Hf1 Ru2 Sc1(110) slab in No. 123, 6.8 Å film
functional: PBEsol
electron work function: 4.53 eV